Simulation summary

Ba2AgZn4Al3 (P-4m2, tetragonal), Li substitutional on Ag (LiAg), 1 in 4; DFT (r2SCAN); unit cell dimension a: 4.651 Å; cell parameter along the c axis: 10.53 Å; mean distance between the dopant and its 4 nearest neighbours: 2.682 Å; change in average atomic volume: 0.140 %
RbSrSb (P4/nmm); DFT (PBEsol) (remark: doubtful); orientationally averaged effective hole mass (harmonic average): 0.888 mₑ
SrRhCoSi2 (I-4m2, tetragonal), (100) surface plane, 8.0 Å film; PET-OMat-S (machine-learned potential); surface energy per unit area: 1.31 J m⁻²
Al6BP7 (R3m, rhombohedral), neutral Al vacancy (VAl) (site 2 of 6), 42-atom cell; DFT (r2SCAN); average displacement of first-nearest-neighbor atoms away from the defect site: -0.162 Å; max. displacement of host atoms: 0.240 Å
MoSi2-type Au2Al (I4/mmm), Mn substituting for Al, 1 in 9; v2-sregTM; DOS within ~0.4 eV of E_F: 0.252 states/eV per atom; electron spin polarization in an energy window around E_F: 3.19 %; total spin magnetic moment of the cell: 3.945 μ_B; largest atomic spin magnetic moment: 3.845 μ_B
Ca3NiIn3Ge2 (P-62m), (10-10) surface, 18.9 Å film; DFT (r2SCAN); DOS within ~0.2 eV of E_F: 0.447 states/eV per atom
SnGeSSe (Pm, monoclinic), neutral S vacancy (VS) (site 4 of 4), 32-atom cell; hybrid DFT (HSE06); calculated widest band gap in the vicinity of the Fermi level: 0.616 eV; calculated energy separation between the highest filled and lowest empty states: 0.616 eV
SrMg2Rh2 (I4/mmm, tetragonal), Ca substitutional on Mg (CaMg), 10% Ca; DFT (r2SCAN); DOS within ~0.4 eV of E_F: 0.508 states/eV per atom
KScSe2 (R-3m, rhombohedral), (11-20) surface plane, 7.9 Å film; HISS; calculated energy gap: 3.20 eV
Ti2RhN (R-3m, rhombohedral), (11-20) surface plane, 5.8 Å film; hybrid DFT (HSE06) (remark: doubtful: it includes the strain energy of another functional's geometry); surface energy per unit area: 2.36 J m⁻²
Ag8Ge (I4/mmm, tetragonal), (100) surface plane, 8.6 Å film; DFT (r2SCAN); DOS within ~0.2 eV of E_F: 0.273 states/eV per atom
Mg3Rh2Zn4 (C2/m, monoclinic), (100) surface plane, 8.3 Å film; BLYP; DOS within ~0.2 eV of E_F: 0.341 states/eV per atom
Sc4PS4 (I4/m); DFT (r2SCAN); DOS within ~0.4 eV of E_F: 0.305 states/eV per atom
LiLa2FeO6 (R-3, rhombohedral), Bi substitutional on Li (BiLi), 1 in 4; hybrid DFT (HSE06) (remark: not the ground state); calculated energy separation between the highest filled and lowest empty states: 2.458 eV; total spin magnetic moment of the cell: 14 μ_B; largest atomic spin magnetic moment: 3.500 μ_B
VRh3 (P63/mmc), neutral Rh-on-V antisite, 24-atom cell; DFT (r2SCAN); DOS within ~0.4 eV of E_F: 0.850 states/eV per atom
VW8 (I4/mmm), (110) surface, 13.3 Å film; DFT (r2SCAN) (remark: doubtful); DOS within ~0.2 eV of E_F: 0.579 states/eV per atom
WNi2, (110)-cut slab, about 11 Å thick ({111} on the underlying cubic axes), with Pd for the outermost Ni; DFT (r2SCAN); DOS within ~0.2 eV of E_F: 0.674 states/eV per atom
SrPt2Zn3 (P6/mmm, hexagonal), neutral native Sr interstitial (Sr_{i}), 36-atom cell, from the pure elements; hybrid DFT (HSE06) (remark: doubtful: it includes the strain energy of another functional's geometry); formation energy E_f: 3.32 eV
Pd3CuGa2 (P4/mmm, tetragonal), (110) surface plane, 6.6 Å film; DFT (LDA) (remark: doubtful: it includes the strain energy of another functional's geometry); surface energy per unit area: 1.38 J m⁻²
Sr2CrN3 (P-1, triclinic), (001) surface plane, 6.0 Å film; HISS; E_vac − E_CBM: 1.36 eV
Cs2TiBr5I (I4mm, tetragonal); PET-MAD-S 1.6 (machine-learned potential); Hill shear modulus: 4.96 GPa; polycrystalline Young's modulus (Hill): 12.98 GPa; elastic constant C11: 19.62 GPa; elastic constant C12: 4.69 GPa; elastic constant C13: 9.63 GPa; elastic constant C33: 14.27 GPa
HfTiInAl (P4mm, tetragonal), neutral Al vacancy (VAl), 32-atom cell; r²SCAN+SOC; DOS within ~0.4 eV of E_F: 0.770 states/eV per atom
YZrPSe (R3m, rhombohedral), neutral native Se interstitial (Se_{i}), 28-atom cell; DFT (r2SCAN); DOS within ~0.4 eV of E_F: 0.336 states/eV per atom
monoclinic GdNbO4, (110) surface plane, 9.6 Å film; hybrid DFT (HSE06); net spin moment: 1.17 μ_B/atom
Zr2TiVC4 (R3m, rhombohedral), Cr substitutional on vanadium (Cr_{V}), 1 in 4; DFT (r2SCAN); ΔE_sub: 1.20 eV
TaNbNi2Al4 (Cm, monoclinic), (010) surface plane, 9.4 Å film; r²SCAN+rVV10; DOS within ~0.2 eV of E_F: 0.681 states/eV per atom
BaSrCuSb (F-43m, cubic); revPBE0; calculated energy gap: 1.25 eV
MnGeSe4 (P2/m, monoclinic); DFT (LDA); net spin moment: 0.45 μ_B/atom
Rb2SnBrCl5 (I4mm, tetragonal); DFT (r2SCAN); ρ_calc: 3.330 g/cm³; average nearest-neighbour interatomic distance: 2.732 Å; unit cell dimension a: 7.279 Å; cell parameter along the c axis: 10.29 Å; mean nearest-neighbor distance d_NN(Br): 2.602 Å; mean nearest-neighbor distance d_NN(Cl): 2.451 Å
YHBrI (R3m, rhombohedral), isolated sheet, 2 layers; HSEsol; calculated energy gap: 4.10 eV
In2Al3P2As3 (C2, monoclinic), (100) surface plane, 13.6 Å film; DFT (r2SCAN); surface energy per unit area: 1.11 J m⁻²
Ca2PtPd (Fm-3m, cubic), (110) surface plane, 7.3 Å film; DFT (PBEsol); surface energy per unit area: 0.92 J m⁻²